DFT results

At the r²SCAN level, YZrN2 (Fd-3m, cubic) shows a width of the transparency window above the lowest plasmon of 0.45 eV, a width of the photon-energy range with indefinite permittivity of 0.00 eV, a CIE 1976 a,b chroma of 79, a L* of 78, a CIE a* of 20 and a b* of 77.
At the r²SCAN level, HfPd4Al (I4/mmm, tetragonal) shows a D_calc of 11.49 g cm⁻³, an energy relative to competing phases of 11 meV/atom, an atomization energy per atom of 5.29 eV per atom and a total density of states (TDOS) at EF of 0.17 per eV per atom.